{"formula": "K₂H₆CoP₂O₈", "sg": "C2/m, No. 12", "case": "substitutional S impurity at the O site (2-fold site), 1 in 16", "xc": "GAM", "remark": "doubtful: it includes the strain energy of another functional's geometry", "energy of substitution [eV]": 2.76}